DFT results

[HSE06] Ge dangling bond (backed by two Ge and one Si) with added OH near the interface of SiO2 on relaxed Si0.25Ge0.75(001), depth in Si0.25Ge0.75 = 0.5 Å, relative to interface 2 (remark: one site in one model; the site was built around H, so may be tight; a lower structure may be missing; not checked against measurements): passivation energy with atoms taken from or released to O2 and H2 molecules, EF at mid-gap of Si0.25Ge0.75 (negative exothermic) = -2.94 eV, ΔEr of passivation by H2O releasing 1/2 H2 (ΔEr < 0 exothermic), EF = midgap of Si0.25Ge0.75 = -0.33 eV
[HSE06] Si dangling bond (backed by two Si and one Ge) with added OH near the interface of HfO2/SiO2 on Si0.5Ge0.5(001) strained to Si, 0.6 Å inside Si0.5Ge0.5 from interface 1, the top Si0.5Ge0.5 (001) surface capped by SiO2 (remark: one site in one model; the site was built around H, so may be tight; a lower structure may be missing; its depth differs with its charge; not checked against measurements): passivation energy with atoms taken from or released to O2 and H2 molecules, EF at mid-gap of Si0.5Ge0.5 (negative exothermic) = -4.20 eV, ΔEr of passivation by H2O releasing 1/2 H2 (ΔEr < 0 exothermic), EF = midgap of Si0.5Ge0.5 = -1.59 eV
[HISS] Si dangling bond (backed by three C) with added OH near the interface of SiO2 on the polar faces of 4H-SiC (model 3), 0.7 Å into the 4H-SiC from its (0001) silicon-face interface with SiO2 (interface 1) (remark: one site in one model; the site was built around H, so may be tight; a lower structure may be missing; its depth differs with its charge; not checked against measurements): passivation reaction energy (negative if exothermic) exchanging atoms with O2 molecules and H2 molecules (Fermi level at mid-gap of 4H-SiC) = -5.30 eV, reaction energy of passivation by H2O with 1/2 H2 released (negative if exothermic), EF at mid-gap of 4H-SiC = -2.55 eV